{"compound": "Na₅Ag₂Tl₅", "space_group": "R-3m", "method": "r2SCAN, with independent particles", "film k at 365 nm": 2.61, "n_film(365 nm)": 1.20}
{"compound": "FePtO₄", "space_group": "I4₁md", "method": "r2SCAN+U, with independent particles", "film k at 365 nm": 1.05, "n_film(365 nm)": 2.91}
{"compound": "Hf3ZnSi3", "space_group": "C2/m", "method": "r2SCAN, with independent particles", "film k at 365 nm": 2.59, "n_film(365 nm)": 3.14}
{"compound": "Ni₇B₃", "space_group": "P6₃mc", "method": "r2SCAN, with independent particles", "film k at 365 nm": 2.25, "n_film(365 nm)": 2.20}
{"compound": "Mg₃FeO₄", "space_group": "C2/m", "method": "r2SCAN+U with the gap of HSE06, with independent particles", "film k at 365 nm": 0.01, "n_film(365 nm)": 1.90}
{"compound": "Mn₃Ir₅", "space_group": "Cmmm", "method": "r2SCAN, with independent particles", "film k at 365 nm": 4.32, "n_film(365 nm)": 2.53}
{"compound": "M-gadolinium tantalate", "method": "r2SCAN with the gap of HSE06, with independent particles", "film k at 365 nm": 0.00, "n_film(365 nm)": 2.17}
{"compound": "Sr₂Au₆Zn₃", "space_group": "R-3c", "method": "r2SCAN, with independent particles", "film k at 365 nm": 2.05, "n_film(365 nm)": 1.26}
{"compound": "famatinite (Cu₃SbS₄)", "method": "r2SCAN, with independent particles", "film k at 365 nm": 1.38, "n_film(365 nm)": 2.77}
{"compound": "GaAlN₂", "space_group": "P3m1", "method": "r2SCAN with the gap of HSE06, with independent particles", "film k at 365 nm": 0.00, "n_film(365 nm)": 2.24}
{"compound": "dititanium carbide", "space_group": "Fd-3m", "method": "r2SCAN+rVV10, with independent particles", "film k at 365 nm": 1.87, "n_film(365 nm)": 2.94}
{"compound": "SmPd₂Pt₃", "space_group": "P6/mmm", "method": "r2SCAN, with independent particles", "film k at 365 nm": 2.81, "n_film(365 nm)": 1.83}